Computed values

Crystal  Case  Theory  Remark  E_seg,min (bulk interstitial reference in CoSi₂, negative = bound) [eV]
interstitial oxygen at the Σ = 5 (310)[001] symmetrical tilt grain boundary in fluorite-type CoSi₂  0.89 nm² per solute atom  RPBE  not checked against measurements  -1.46
interstitial N at the coincidence interface of Si-terminated CoSi2(111) with N-terminated WC-type TaN(0001)  interfacial solute density of one atom per 0.86 nm², 7:12 surface cells in coincidence at 10.9°, TaN side strained by -2.2% and -2.2%  RPBE  not checked against measurements; an idealized interface, with no sites tried inside the TaN; a lower structure may exist; the clean interface may be only metastable  -2.10
interstitial F at the coincidence interface of Si-terminated CoSi2(111) with bcc Ta(110)  one impurity atom per 1.22 nm², near-coincidence match of 5:8 surface cells, in-plane rotation 24.7°, misfit accommodated by straining the tantalum 0.5% and -1.5%  RPBE  not checked against measurements; an idealized interface, with no sites tried inside the Ta  -1.92